DFT results

formula & symmetry & theory & total magnetic moment per atom [μ_B/atom] \\
\hline
orthorhombic Co₂RhNi₃Cd₆ & Immm, #71 & LDA (VWN) & 0.00 \\